First-principles data

r2SCAN run on Y₃NiRh (space group P2₁/m, No. 11) finished: reflectivity (450 nm) = 49 %, reflectivity (550 nm) = 54 %, reflectivity (633 nm) = 53 %, reflectivity (650 nm) = 54 %
r2SCAN+rVV10 run on rock-salt YSb (space group Fm-3m) finished: reflectivity (450 nm) = 38 %, reflectivity (550 nm) = 39 %, reflectivity (633 nm) = 39 %, reflectivity (650 nm) = 40 %
r2SCAN run on Cr₂N (space group I4₁/amd, No. 141) finished: reflectivity (450 nm) = 42 %, reflectivity (550 nm) = 45 %, reflectivity (633 nm) = 44 %, reflectivity (650 nm) = 45 %
r2SCAN run on CaSc₃Al₈ (space group R3m, No. 160) finished: reflectivity (450 nm) = 55 %, reflectivity (550 nm) = 63 %, reflectivity (633 nm) = 61 %, reflectivity (650 nm) = 60 %
r2SCAN run on Hf₂TiAu (space group P4/mmm, No. 123) finished: reflectivity (450 nm) = 54 %, reflectivity (550 nm) = 64 %, reflectivity (633 nm) = 67 %, reflectivity (650 nm) = 66 %
r2SCAN run on MgPd₂Zn₂ (space group C2/m, No. 12) finished: reflectivity (450 nm) = 47 %, reflectivity (550 nm) = 66 %, reflectivity (633 nm) = 71 %, reflectivity (650 nm) = 72 %
r2SCAN run on Sc₂Pd₅Ge (space group Pbam, No. 55) finished: reflectivity (450 nm) = 53 %, reflectivity (550 nm) = 53 %, reflectivity (633 nm) = 52 %, reflectivity (650 nm) = 52 %
r2SCAN run on Hf3Pd2Ga4 (space group C2/m) finished: reflectivity (450 nm) = 46 %, reflectivity (550 nm) = 49 %, reflectivity (633 nm) = 51 %, reflectivity (650 nm) = 52 %
r2SCAN run on Ti₂MnFe (space group Fm3̄m, No. 225) finished: reflectivity (450 nm) = 43 %, reflectivity (550 nm) = 47 %, reflectivity (633 nm) = 48 %, reflectivity (650 nm) = 48 %
r2SCAN run on Sc₂Rh₅SnSi₂ (space group P4/mbm, No. 127) finished: reflectivity (450 nm) = 44 %, reflectivity (550 nm) = 48 %, reflectivity (633 nm) = 50 %, reflectivity (650 nm) = 50 %
r2SCAN run on HoIr₃B₂ (space group P6/mmm, No. 191) finished: reflectivity (450 nm) = 46 %, reflectivity (550 nm) = 58 %, reflectivity (633 nm) = 54 %, reflectivity (650 nm) = 52 %
r2SCAN run on Ba₂NiRuGa₆ (space group R3̄m, No. 166) finished: reflectivity (450 nm) = 54 %, reflectivity (550 nm) = 47 %, reflectivity (633 nm) = 49 %, reflectivity (650 nm) = 50 %
r2SCAN run on LuAuSi (space group P6̄m2, No. 187) finished: reflectivity (450 nm) = 52 %, reflectivity (550 nm) = 61 %, reflectivity (633 nm) = 56 %, reflectivity (650 nm) = 55 %
r2SCAN run on Ni₃AuN (space group Pmmm, No. 47) finished: reflectivity (450 nm) = 48 %, reflectivity (550 nm) = 52 %, reflectivity (633 nm) = 57 %, reflectivity (650 nm) = 58 %
r2SCAN run on Sc₄NiGe₈ (space group Pmm2, No. 25) finished: reflectivity (450 nm) = 53 %, reflectivity (550 nm) = 53 %, reflectivity (633 nm) = 55 %, reflectivity (650 nm) = 56 %
r2SCAN run on Sr2Zn3Al (space group Cm) finished: reflectivity (450 nm) = 54 %, reflectivity (550 nm) = 65 %, reflectivity (633 nm) = 65 %, reflectivity (650 nm) = 64 %
r2SCAN run on Ti₆In₂CO (space group Fm3̄m, No. 225) finished: reflectivity (450 nm) = 55 %, reflectivity (550 nm) = 53 %, reflectivity (633 nm) = 50 %, reflectivity (650 nm) = 48 %
r2SCAN+rVV10 run on CaLaN (space group P3m1, No. 156) finished: reflectivity (450 nm) = 16 %, reflectivity (550 nm) = 25 %, reflectivity (633 nm) = 36 %, reflectivity (650 nm) = 38 %
r2SCAN run on HfTiW (space group Imma, No. 74) finished: reflectivity (450 nm) = 62 %, reflectivity (550 nm) = 55 %, reflectivity (633 nm) = 53 %, reflectivity (650 nm) = 53 %
r2SCAN run on Ba₃InAlGe₂ (space group Imm2, No. 44) finished: reflectivity (450 nm) = 45 %, reflectivity (550 nm) = 43 %, reflectivity (633 nm) = 42 %, reflectivity (650 nm) = 43 %
r2SCAN run on Pt12Al3Sb (space group P4/mmm) finished: reflectivity (450 nm) = 61 %, reflectivity (550 nm) = 61 %, reflectivity (633 nm) = 62 %, reflectivity (650 nm) = 62 %
r2SCAN run on BaCu₅Ga₂ (space group Immm, No. 71) finished: reflectivity (450 nm) = 55 %, reflectivity (550 nm) = 69 %, reflectivity (633 nm) = 79 %, reflectivity (650 nm) = 80 %
r2SCAN run on Zr2Ir2Au (space group P4/mbm) finished: reflectivity (450 nm) = 46 %, reflectivity (550 nm) = 53 %, reflectivity (633 nm) = 51 %, reflectivity (650 nm) = 51 %
r2SCAN run on LaMgIr (space group P-62m) finished: reflectivity (450 nm) = 53 %, reflectivity (550 nm) = 53 %, reflectivity (633 nm) = 53 %, reflectivity (650 nm) = 53 %
r2SCAN run on La₂Ag₅Al₅ (space group Pmmm, No. 47) finished: reflectivity (450 nm) = 57 %, reflectivity (550 nm) = 57 %, reflectivity (633 nm) = 58 %, reflectivity (650 nm) = 58 %
r2SCAN run on La₂Rh₂Cu (space group Immm, No. 71) finished: reflectivity (450 nm) = 50 %, reflectivity (550 nm) = 50 %, reflectivity (633 nm) = 50 %, reflectivity (650 nm) = 50 %
r2SCAN+rVV10 run on La₆Se₅S (space group C2/m, No. 12) finished: reflectivity (450 nm) = 19 %, reflectivity (550 nm) = 20 %, reflectivity (633 nm) = 43 %, reflectivity (650 nm) = 51 %
r2SCAN run on Ba₄Pt₂In₃ (space group C2/m, No. 12) finished: reflectivity (450 nm) = 41 %, reflectivity (550 nm) = 49 %, reflectivity (633 nm) = 54 %, reflectivity (650 nm) = 54 %
r2SCAN run on Sr2AgZn4In3 (space group P-4m2) finished: reflectivity (450 nm) = 54 %, reflectivity (550 nm) = 65 %, reflectivity (633 nm) = 65 %, reflectivity (650 nm) = 65 %
r2SCAN run on La₂AgAu (space group Pm, No. 6) finished: reflectivity (450 nm) = 40 %, reflectivity (550 nm) = 56 %, reflectivity (633 nm) = 65 %, reflectivity (650 nm) = 66 %
r2SCAN run on BaIn₄ (space group C2/m, No. 12) finished: reflectivity (450 nm) = 65 %, reflectivity (550 nm) = 62 %, reflectivity (633 nm) = 60 %, reflectivity (650 nm) = 61 %
r2SCAN run on Y3Rh2Cu (space group P-3m1) finished: reflectivity (450 nm) = 38 %, reflectivity (550 nm) = 44 %, reflectivity (633 nm) = 55 %, reflectivity (650 nm) = 56 %